Simulation summary

At the PET-OMat-S (machine-learned potential) level, GeIrSi [Pnma] shows a cell volume per atom of 15.8 Å³ per atom.